elemental silicon, interstitial Ta diffusion, path: the lowest for long-range travel, charge 0; DFT (PBEsol) (remark: a change of spin could lower the barrier; the same calculation in r2SCAN missed its lab check); activation volume for migration (positive when the barrier increases with pressure) 15.1 Å3; strain derivative of the migration barrier for biaxial strain in the (001) plane (tensile positive), minimum over orientations -106 meV/%; maximum ∂Em/∂ε_biax over orientations, (001) plane, tensile strain positive -106 meV/%; lowest (signed) strain coefficient of the migration energy among orientations, under uniaxial tension along [110] -51 meV/%; max. dE_m/dε over orientations (uniaxial stress ∥ [110], tensile ε > 0) -48 meV/%
4H-SiC (space group P63mc), As migration by the interstitial mechanism, path: the lowest for long-range travel within one plane, charge +1; hybrid DFT (HSE06) (remark: a change of spin could lower the barrier; a rival form or path lies close; not checked against measurements); activation volume for migration (positive when the barrier increases with pressure) -6.1 Å3
α-quartz silicon(IV) oxide, interstitial B diffusion, path: the lowest for long-range travel along one line, charge +3; DFT (r2SCAN) (remark: a rival form or path lies close; not checked against measurements); activation volume for migration (positive when the barrier increases with pressure) -4.7 Å3; dE_m/dε for in-plane biaxial strain, (001) plane (ε > 0 in tension) 19 meV/%; lowest (signed) strain coefficient of the migration energy among orientations, under uniaxial tension along [100] -15 meV/%; max. dE_m/dε over orientations (uniaxial stress ∥ [100], tensile ε > 0) 22 meV/%
copper, diffusion of Cu-site Mn via Cu vacancies, path: the lowest for long-range travel; DFT (r2SCAN) (remark: a rival form or path lies close; the same calculation in PBEsol missed its lab check); activation volume for migration (positive when the barrier increases with pressure) 1.7 Å3; dE_m/dε for in-plane biaxial strain, (111) plane (ε > 0 in tension) -22 meV/%; lowest (signed) strain coefficient of the migration energy among orientations, under uniaxial tension along [100] -62 meV/%; max. dE_m/dε over orientations (uniaxial stress ∥ [100], tensile ε > 0) 34 meV/%
rock-salt titanium(IV) carbide, interstitial F diffusion, path: the lowest for long-range travel; DFT (r2SCAN) (remark: a rival form or path lies close; not checked against measurements); activation volume for migration (positive when the barrier increases with pressure) 3.1 Å3; strain derivative of the migration barrier for biaxial strain in the (001) plane (tensile positive), minimum over orientations -243 meV/%; maximum ∂Em/∂ε_biax over orientations, (001) plane, tensile strain positive 7 meV/%; lowest (signed) strain coefficient of the migration energy among orientations, under uniaxial tension along [100] -98 meV/%; max. dE_m/dε over orientations (uniaxial stress ∥ [100], tensile ε > 0) 103 meV/%
aluminium nitride, diffusion of Al-site Sn via Al vacancies, path: the lowest for long-range travel within one plane, charge -2; DFT (PBEsol) (remark: a rival form or path lies close; not checked against measurements); activation volume for migration (positive when the barrier increases with pressure) -0.3 Å3; dE_m/dε for in-plane biaxial strain, (001) plane (ε > 0 in tension) 20 meV/%; lowest (signed) strain coefficient of the migration energy among orientations, under uniaxial tension along [100] -25 meV/%; max. dE_m/dε over orientations (uniaxial stress ∥ [100], tensile ε > 0) 28 meV/%
monoclinic hafnium(IV) oxide (space group #14), interstitial Na diffusion, path: the lowest for long-range travel within one plane, charge +1; DFT (PBEsol) (remark: a rival form or path lies close; not checked against measurements); activation volume for migration (positive when the barrier increases with pressure) 1.7 Å3; dE_m/dε for in-plane biaxial strain, (001) plane (ε > 0 in tension) -169 meV/%; dE_m/dε (uniaxial stress ∥ [100], tensile ε > 0) 0 meV/%
cubic carbon (space group #227), interstitial Al diffusion, path: the lowest for long-range travel, charge +3; DFT (PBEsol) (remark: the same calculation in r2SCAN missed its lab check); activation volume for migration (positive when the barrier increases with pressure) 1.5 Å3; dE_m/dε for in-plane biaxial strain, (001) plane (ε > 0 in tension) -74 meV/%; lowest (signed) strain coefficient of the migration energy among orientations, under uniaxial tension along [110] -154 meV/%; max. dE_m/dε over orientations (uniaxial stress ∥ [110], tensile ε > 0) 81 meV/%
MnP-type nickel monosilicide (space group #62), diffusion of Ni-site Mo via Ni vacancies, path: the lowest for long-range travel along one line; DFT (r2SCAN) (remark: a rival form or path lies close; not checked against measurements); activation volume for migration (positive when the barrier increases with pressure) 9.2 Å3; dE_m/dε for in-plane biaxial strain, (001) plane (ε > 0 in tension) -9 meV/%; dE_m/dε (uniaxial stress ∥ [100], tensile ε > 0) 29 meV/%
zinc-blende SiGe, interstitial B diffusion, an ordered alloy, path: the lowest for long-range travel, charge +1; DFT (PBEsol) (remark: a rival form or path lies close; not checked against measurements); activation volume for migration (positive when the barrier increases with pressure) -4.9 Å3; strain derivative of the migration barrier for biaxial strain in the (001) plane (tensile positive), minimum over orientations -5 meV/%; maximum ∂Em/∂ε_biax over orientations, (001) plane, tensile strain positive 102 meV/%; lowest (signed) strain coefficient of the migration energy among orientations, under uniaxial tension along [110] -64 meV/%; max. dE_m/dε over orientations (uniaxial stress ∥ [110], tensile ε > 0) 73 meV/%
gallium(III) antimonide, interstitial H diffusion, path: the lowest for long-range travel, charge +1; DFT (PBEsol) (remark: a rival form or path lies close; not checked against measurements); activation volume for migration (positive when the barrier increases with pressure) -6.3 Å3; strain derivative of the migration barrier for biaxial strain in the (001) plane (tensile positive), minimum over orientations -4 meV/%; maximum ∂Em/∂ε_biax over orientations, (001) plane, tensile strain positive 32 meV/%; lowest (signed) strain coefficient of the migration energy among orientations, under uniaxial tension along [110] -8 meV/%; max. dE_m/dε over orientations (uniaxial stress ∥ [110], tensile ε > 0) 15 meV/%
alpha-aluminum(III) oxide, interstitial Ag diffusion, path: the lowest for long-range travel, charge +2; DFT (r2SCAN) (remark: a rival form or path lies close; not checked against measurements); activation volume for migration (positive when the barrier increases with pressure) 4.9 Å3
columbium, interstitial B diffusion, path: the lowest for long-range travel; RPBE (remark: an unconfirmed saddle; the same calculation in PBEsol missed its lab check); activation volume for migration (positive when the barrier increases with pressure) 0.3 Å3; strain derivative of the migration barrier for biaxial strain in the (110) plane (tensile positive), minimum over orientations -45 meV/%; maximum ∂Em/∂ε_biax over orientations, (110) plane, tensile strain positive 84 meV/%; lowest (signed) strain coefficient of the migration energy among orientations, under uniaxial tension along [100] -48 meV/%; max. dE_m/dε over orientations (uniaxial stress ∥ [100], tensile ε > 0) 93 meV/%
monoclinic hafnium zirconate (space group #7), interstitial Ge diffusion, an ordered alloy, path: the lowest for long-range travel along one line, charge 0; hybrid DFT (HSE06) (remark: a rival form or path lies close; not checked against measurements); activation volume for migration (positive when the barrier increases with pressure) 3.0 Å3; dE_m/dε for in-plane biaxial strain, (001) plane (ε > 0 in tension) -30 meV/%; dE_m/dε (uniaxial stress ∥ [100], tensile ε > 0) 68 meV/%
β-gallium sesquioxide, interstitial Mn diffusion, path: the lowest for long-range travel along one line, charge +2; DFT (r2SCAN) (remark: a rival form or path lies close; not checked against measurements); activation volume for migration (positive when the barrier increases with pressure) -3.7 Å3
gold, diffusion of Au-site Al via Au vacancies, path: the lowest for long-range travel; RPBE (remark: a rival form or path lies close; the same calculation in PBEsol missed its lab check); activation volume for migration (positive when the barrier increases with pressure) 3.6 Å3; strain derivative of the migration barrier for biaxial strain in the (111) plane (tensile positive), minimum over orientations -33 meV/%; maximum ∂Em/∂ε_biax over orientations, (111) plane, tensile strain positive 2 meV/%; lowest (signed) strain coefficient of the migration energy among orientations, under uniaxial tension along [100] -23 meV/%; max. dE_m/dε over orientations (uniaxial stress ∥ [100], tensile ε > 0) 8 meV/%